[r2SCAN+rVV10] orthorhombic Sb2Se3 [Pnma], Al on Sb's site, on the 4c site with 5 Se neighbours at a mean 2.84 Å: distance from the Al atom to its nearest neighbour, Se (charge 0) = 2.38 Å, displacement of the Al atom from the lattice site (charge 0) = 0.62 Å